Q: What does DFT-HSE06 give for an Al interstitial defect (Al(i)) in 2H-molybdenum(IV) sulfide (P6_3/mmc) (remark: a lower state may be missing; this method missed its lab check on levels)?
A: The 0–0 transition energy for electron capture starting from charge state +2 is 1.00 eV, the Franck-Condon shift dFC for capture of an electron by a center of charge +2 is 0.02 eV, the peak emission energy Eem for electron capture at charge +2 (if radiative) is 0.98 eV and the emission FWHM at 300 K for electron capture in charge state +2 is 0.08 eV.

Q: What does r²SCAN with HSE06 band edges give for an Ag interstitial defect (Ag(i)) in c-indium sesquioxide (remark: a lower state may be missing)?
A: The 0–0 transition energy for electron capture starting from charge state +2 is 1.72 eV, the Franck-Condon shift dFC for capture of an electron by a center of charge +2 is 0.66 eV, the average phonon energy ⟨ħω⟩ for electron trapping at a defect of charge +2 is 55 meV, the lower bound on the Huang–Rhys factor S for electron capture in charge state +2 is 12.0, the classical nonradiative multiphonon (NMP) barrier for electron capture in charge state +2 is 0.43 eV and the emission FWHM at 300 K for electron capture in charge state +2 is 0.50 eV.

Task: estimate the DFT-HSE06 result for substitutional Na on the Al site (Na(Al)) in alpha-aluminium oxide (R-3c).
Answer: 0–0 transition energy for electron capture starting from charge state -1 6.54 eV, Franck-Condon shift dFC for capture of an electron by a center of charge -1 1.53 eV, average phonon energy ⟨ħω⟩ for electron trapping at a defect of charge -1 85 meV, lower bound on the Huang–Rhys factor S for electron capture in charge state -1 18.0, classical nonradiative multiphonon (NMP) barrier for electron capture in charge state -1 4.10 eV and peak emission energy Eem for electron capture at charge -1 (if radiative) 5.01 eV

Task: estimate the r²SCAN with HSE06 band edges result for substitutional As on the Pb site (As(Pb)) in tetragonal lead titanium oxide (remark: this method missed its lab check on levels).
Answer: E_ZPL (hole capture, initial charge 0) 2.86 eV, relaxation energy for hole capture in charge state 0 0.64 eV, ⟨ħω⟩ (h⁺ capture, initial q = 0) 74 meV, lower bound on the HR factor for hole capture at charge 0 8.7, classical energy barrier for hole capture by multiphonon emission at charge 0 1.94 eV and FWHM at 300 K of the luminescence from hole capture by a centre of charge 0 0.54 eV